Task: estimate the transition-state theory on ωB97M-V//r2SCAN+rVV10 result for HfCl4 adsorbed on a full inhibitor layer of aniline (bound by aniline + OH* → C6H6N* + H2O; 4.2 per nm²), less one molecule per cell, on amorphous HfO2 with 6.7 OH per nm² (1.19 nm² cell, gas at 10 Pa) (remark: not checked against measurements; it binds more strongly between the inhibitors; one patch of a glass that a learned potential made; rates may be too high at low temperature; with estimated vibrations).
Answer: log10 of the equilibrium fractional coverage by the intact molecule at 250 °C, ignoring reactions -4.3

Q: What does rev-vdW-DF2//r2SCAN+rVV10 give for the reaction TaCl5 → TaCl4* + Cl* at a full inhibitor layer of butanethiol (bound by BuSH → C4H9S* + ½ H2; 6.1 per nm²), less one molecule per cell, on bare W(110) (1.48 nm² cell) (remark: not checked against measurements; the inhibitors move aside, over an unknown barrier; the reference layer relaxed to a lower form; the top may be a constrained point on the way into the layer)?
A: The transition-state energy relative to the separated reactants is 1.01 eV and the ETS(inhibited) − ETS(uninhibited), each at its best site is 4.99 eV.